## MoS2, sheet, +1.6% uniaxial strain in its plane, at right angles to a shortest lattice vector, other dimensions held
HSE06@PBE results
ionization energy: 6.12 eV

## indium gallium selenide (In5GaSe6), free-standing 2D crystal
rVV10 results
remark: doubtful
ionization energy: 6.04 eV

## GeC, free-standing 2D crystal, ε_xx = +1.6%, other strain components zero, x ∥ shortest lattice vector
MS2 results
ionization energy: 4.94 eV

## In4Te2SeS, free-standing 2D crystal, uniaxial strain ε_xx = +0.75%, x ∥ shortest lattice vector
DFT (PBE) results
remark: doubtful
ionization energy: 5.32 eV

## In2TeSe, free-standing 2D crystal, in-plane strain: +2%, biaxial
PBE+D3(BJ) results
remark: doubtful
ionization energy: 5.07 eV

## tantalum rhenium sulfide (TaReS4), free-standing 2D crystal
DFT (PBEsol) results
ionization energy: 5.70 eV

## Hf3TiSe8, sheet, +0.5% uniaxial strain in its plane, at right angles to a shortest lattice vector
hybrid DFT (HSE06) results
ionization energy: 5.96 eV

## W3MoS7Te, free-standing 2D crystal, in-plane strain: -2.4%, biaxial
revTPSS results
remark: doubtful
ionization energy: 5.17 eV

## BiTeCl, free-standing 2D crystal, uniaxial strain ε_xx = +1.6%, x ∥ shortest lattice vector
SCAN results
remark: doubtful
ionization energy: 6.09 eV

## Mo4S3O5, sheet
DFT (PBE) results
remark: doubtful
ionization energy: 5.46 eV

## Bi3SbSe6, free-standing 2D crystal, uniaxial ΔL/L_0 = +2% along the in-plane direction orthogonal to a shortest lattice vector
PBE0@PBE results
remark: doubtful
ionization energy: 6.35 eV

## MoSSe, sheet
DFT (PBEsol) results
remark: doubtful
ionization energy: 6.02 eV

## indium gallium telluride (In3GaTe4), free-standing 2D crystal, in-plane strain: -3%, biaxial
hybrid DFT (HSE06) results
remark: doubtful
ionization energy: 5.75 eV

## HfSSe, free-standing 2D crystal
HSE06@PBE results
ionization energy: 6.20 eV

## bismuth telluride (Bi2Te3), free-standing 2D crystal
PBE+D3(BJ) results
ionization energy: 5.38 eV

## Mo2Te3S, free-standing 2D crystal
rSCAN results
remark: doubtful
ionization energy: 4.88 eV

## NbOBrI, free-standing 2D crystal, in-plane strain: +1.5%, biaxial
rVV10 results
ionization energy: 5.46 eV

## ScTeCl, free-standing 2D crystal
DFT (PBEsol) results
ionization energy: 6.92 eV

## SnPtS2Se2, free-standing 2D crystal
optB88-vdW results
ionization energy: 5.74 eV

## bismuth sulfide (Bi2S3), free-standing 2D crystal
PBE+D3 results
ionization energy: 6.47 eV

## AsI3, free-standing 2D crystal, in-plane strain: +0.5%, biaxial
DFT (PBEsol) results
ionization energy: 6.16 eV

## NiClI, sheet, +1.2% biaxial strain in its plane
LDA+U results
remark: doubtful
ionization energy: 5.49 eV

## lead oxide (PbO), free-standing 2D crystal, in-plane strain: +1.5%, biaxial
DFT (PBE) results
ionization energy: 4.44 eV

## MoSTe, free-standing 2D crystal, in-plane strain: -1%, biaxial
DFT (r2SCAN) results
remark: doubtful
ionization energy: 4.57 eV

## cadmium zinc chloride (CdZnCl4), free-standing 2D crystal, in-plane strain: +3%, biaxial
DFT (PBE) results
ionization energy: 7.99 eV

## molybdenum telluride (MoTe2), free-standing 2D crystal
DFT (LDA) results
ionization energy: 5.15 eV

## W2Mo2Se3STe4, free-standing 2D crystal, in-plane strain: +1.5%, biaxial
HSE06@PBE results
remark: doubtful
ionization energy: 5.62 eV

## Sn2Ge2P2IBr, free-standing 2D crystal
r2SCAN+D3(BJ) results
remark: doubtful
ionization energy: 5.36 eV

## GePH6F, free-standing 2D crystal
DFT (PBEsol) results
remark: doubtful
ionization energy: 7.19 eV

## tin selenide (SnSe), free-standing 2D crystal, using the GeSe cell parameters
hybrid DFT (HSE06) results
ionization energy: 4.39 eV

## Sb4Se3Te3, sheet, +1.5% biaxial strain in its plane
DFT (PBEsol) results
remark: doubtful
ionization energy: 4.98 eV

## Sn3PbS2Se2, free-standing 2D crystal
hybrid DFT (HSE06) results
remark: doubtful
ionization energy: 4.41 eV